First-principles data

[r2SCAN meta-GGA] CaLa2SnO6 in R-3: highest polar longitudinal optical phonon frequency = 647 cm^-1
[r2SCAN meta-GGA] O6PtTeZn in P4_2nm, #102, at T = 600 K: lattice thermal conductivity along the a axis = 7.3 W m-1 K-1, lattice thermal conductivity along the b axis = 7.3 W m-1 K-1, κ_ph ∥ c = 8.8 W m-1 K-1
[HSE06 + SOC] AgCaP in P-62m, #189, conduction electrons: peak τ-scaled power factor σS²/τ at 300 K = 0.97 ×10¹⁰ W/(m K² s), peak τ-scaled power factor σS²/τ at 600 K = 2.6 ×10¹⁰ W/(m K² s), peak τ-scaled power factor σS²/τ at 900 K = 5.9 ×10¹⁰ W/(m K² s)
[r2SCAN+rVV10] SrCa2BiP in P4/mmm (remark: has imaginary modes): most negative phonon frequency = -84 cm^-1, phonon cutoff frequency = 382 cm^-1, highest Γ-point LO phonon wavenumber = 382 cm^-1